formula; space group; functional; result
CoPt4Cu2; #65; r²SCAN; "shortest Cu–Cu bond length 2.37 Å; shortest Pt–Cu bond length 2.60 Å; shortest Co–Co bond length 2.68 Å"
LaZr2F11; #72; HSE; "calculated direct band gap 8.32 eV; calculated E_g (with SOC) 8.29 eV"